Calculated properties

## copper in Fm-3m, Ni_Cu-O_i pair, cell with 108 lattice sites, defect–defect distance 3.15 Å, 3 bridging host atoms, O 6-fold coordinated to Cu
DFT (r2SCAN) results
magnetic moment on the Ni atom: 0.00 μ_B
magnetic moment on the O atom: 0.00 μ_B

## gas-phase dissociative ionization e⁻ + MoO2Me → MoO2 + CH3⁺ + 2 e⁻
r²SCAN-D4//ωB97X-D3(BJ) results
remark: not checked against measurements
thermodynamic energy threshold E_thr at 0 K: 13.05 eV

## gaseous Zr(OMe)3(SMe), name: (methanethiolato)trimethoxozirconium
ωB97X-D3(BJ) results
ZPVE: 4.460 eV

## amorphous Al₂O₃ surface bearing 7.2 OH groups per nm², bis(cyclopentadienyl)cobalt adsorbed, supercell area of 1.11 nm²
transition-state theory on rev-vdW-DF2//r²SCAN+rVV10 results
remark: not checked against measurements; one patch of a glass that a learned potential made; the slab has a lower form
Arrhenius activation energy for molecular desorption (250 °C): 0.66 eV
log10 of the rate constant for non-dissociative desorption in s⁻¹ at 150 °C: 9.1
log10 of the rate constant for non-dissociative desorption in s⁻¹ at 250 °C: 10.6
log10 of the rate constant for non-dissociative desorption in s⁻¹ at 350 °C: 11.6
log10 of the rate constant for non-dissociative desorption in s⁻¹ at 450 °C: 12.3